First-principles data

r2SCAN predicts that AlAg<sub>2</sub>Ba<sub>2</sub> [#15] has a partial DOS of Ba 5d states at E<sub>F</sub> per eV and Ba atom of 0.66, a partial DOS of Ag 4d states at E<sub>F</sub> per eV and Ag atom of 0.050 and a partial DOS of Al 3p states at E<sub>F</sub> per eV and Al atom of 1.04.
r2SCAN+U predicts that NiMnP<sub>2</sub>O<sub>8</sub> [#146] has a 3d-projected electron count per Ni site in the occupied bands of 8.2, a Ni 3d-band center vs. VBM (occupied states) of -2.74 eV, a 3d-projected electron count per Mn site in the occupied bands of 4.8, a Mn 3d-band center vs. VBM (occupied states) of -4.85 eV, a 3p-projected electron count per P site in the occupied bands of 1.0 and a P 3p-band center vs. VBM (occupied states) of -5.66 eV.
r2SCAN predicts that Sc2HfCo3 [P4/mmm] has an imaginary part of the interband dielectric function at 0.5 eV of 26, an imaginary part of the interband dielectric function at 0.75 eV of 10, an imaginary part of the interband dielectric function at 1 eV of 11, an imaginary part of the interband dielectric function at 1.25 eV of 12, an imaginary part of the interband dielectric function at 1.5 eV of 13 and an imaginary part of the interband dielectric function at 2 eV of 14.
r2SCAN+U gives FeNiSr<sub>2</sub>O<sub>6</sub> [#225] an electronic density of states at the Fermi level N(E<sub>F</sub>) of 0.35 per eV per atom.
r2SCAN gives ZnPtTa [#189] a 5d-projected electron count per Ta site in the occupied bands of 4.3, a normalized first moment of the occupied Ta 5d projected density of states about E<sub>F</sub> of -3.00 eV, a 5d-projected electron count per Pt site in the occupied bands of 8.9, a normalized first moment of the occupied Pt 5d projected density of states about E<sub>F</sub> of -4.69 eV, a 3d-projected electron count per Zn site in the occupied bands of 9.9 and a normalized first moment of the occupied Zn 3d projected density of states about E<sub>F</sub> of -7.93 eV.
As measured, Ga2S3 (Cc) has a band gap of 2.8 eV and a band gap of 3.2 eV. GW (G0W0 from r2SCAN) gives Ga2S3 [I41md] a theoretical minimum direct band gap of 4.29 eV, a quasiparticle renormalization factor Z at the VBM of 0.78, a QP weight at the CBM of 0.81, a theoretical E<sub>gap</sub> with SO coupling of 4.28 eV and a theoretical smallest same-k valence-to-conduction gap with SOC of 4.28 eV.
r2SCAN+U gives VMg<sub>3</sub>K<sub>4</sub>F<sub>12</sub> [#229] an electron DOS mass m<sub>de</sub> of 0.33 m0, an effective density of states for electrons at T = 300 K of 4.8e+18 cm⁻³, an energy offset of the next same-spin conduction band of 0.91 eV, an energy separation to the opposite-spin conduction band minimum of 0.14 eV, a hole DOS effective mass of 47 m0 and an effective density of states in the valence band at 300 K of 8e+21 cm⁻³.
r2SCAN predicts that AuPt<sub>2</sub>Y [#123] has a partial DOS of Y 4d states at E<sub>F</sub> per eV and Y atom of 0.071, a partial DOS of Pt 5d states at E<sub>F</sub> per eV and Pt atom of 0.090 and a partial DOS of Au 5d states at E<sub>F</sub> per eV and Au atom of 0.12.
r2SCAN gives Au<sub>5</sub>Y<sub>4</sub>Sr [#123] a R(450 nm) of 29 %, a R(550 nm) of 41 %, a R(633 nm) of 54 % and a R(650 nm) of 57 %.
r2SCAN+rVV10 gives KLiPtCl6 [P312] a hole eff. mass (ab plane) of 7.0 m0 and a hole effective mass along the c axis of 3.9 m0.
r2SCAN gives BeCdSi2P4 [I-4] an electron DOS mass m<sub>de</sub> of 1.2 m0, an effective density of states for electrons at T = 300 K of 3.2e+19 cm⁻³, an energy offset of the second conduction band from the first of 0.13 eV, a hole effective mass m<sub>h</sub>* of 0.47 m0, a hole DOS effective mass of 1.2 m0 and an effective density of states in the valence band at 300 K of 3.4e+19 cm⁻³.
r2SCAN+U gives NpKF<sub>6</sub> [#166] an energy above the hull (EAH) of 8 meV per atom and a mass per unit volume of 3.10 g cm⁻³.